| Compound | Symmetry | Case | Theory | Remark | Result |
|---|---|---|---|---|---|
| HfTi3CN3 | No. 221 | Sn(Hf) defect, 1 in 4 | r2SCAN+SOC | - | density of states within about 0.4 eV of the Fermi energy 0.379 states/eV per atom |
| Al3Ir2La | No. 191 | Y(La) defect, 1 in 6 | HSEsol | - | density of states within about 0.4 eV of the Fermi energy 0.351 states/eV per atom |
| C15 Ni2Gd | - | Ca(Gd) defect, 25% Ca | PBEsol | - | density of states within about 0.4 eV of the Fermi energy 0.760 states/eV per atom; spin polarization P close to the Fermi level 0.36 %; total spin moment per cell 21.08 μB; highest spin moment of any atom 6.988 μB |
| Sn3PbBa4O12 | No. 229 | - | PBEsol | - | density of states within about 0.4 eV of the Fermi energy 0.264 states/eV per atom |
| GaMo2C MAX phase | No. 194 | Si(Ga) defect, 1 in 8 | HSE06 | - | density of states within about 0.4 eV of the Fermi energy 0.427 states/eV per atom |
| Sn3In3Au4 | No. 156 | - | HSEsol | - | density of states within about 0.4 eV of the Fermi energy 0.308 states/eV per atom |
| ZnIrMg | No. 74 | Au(Ir) defect, 25% Au | HLE17 | - | density of states within about 0.4 eV of the Fermi energy 0.374 states/eV per atom |
| Ti3C2As | No. 194 | Si(C) defect, 1 in 16 | r2SCAN+D3(BJ) | - | density of states within about 0.4 eV of the Fermi energy 0.412 states/eV per atom |
| Nb5Ta6 | No. 12 | neutral V(Ta) defect (site 3 of 3), 33-atom cell | vdW-DF3-opt2 | - | density of states within about 0.4 eV of the Fermi energy 1.329 states/eV per atom |
| CsCl-type RuSi | No. 221 | Na(Si) defect, 1 in 16 | PBEsol | doubtful | density of states within about 0.4 eV of the Fermi energy 0.244 states/eV per atom |
| Sn2Ru | No. 140 | Ti(Sn) defect, 1 in 16 | HSE06 | - | density of states within about 0.4 eV of the Fermi energy 0.432 states/eV per atom |
| Hf5Si4 | No. 193 | - | GAM | - | density of states within about 0.4 eV of the Fermi energy 0.434 states/eV per atom |
| Ta4AlC3 | P63/mmc | - | vdW-DF2 | - | density of states within about 0.4 eV of the Fermi energy 0.344 states/eV per atom |
| Bi3Ca5O12 | No. 189 | neutral V(Ca) defect (7-fold site), 40-atom cell | PBEsol | - | density of states within about 0.4 eV of the Fermi energy 0.022 states/eV per atom |
| Au5Ba2As3 | No. 21 | Pb(Au) defect (site 4 of 4), 1 in 15 | PBEsol | - | density of states within about 0.4 eV of the Fermi energy 0.386 states/eV per atom |
| La2Cu3Pd3Ni4 | Cmmm | - | vdW-DF-C09 | - | density of states within about 0.4 eV of the Fermi energy 0.817 states/eV per atom |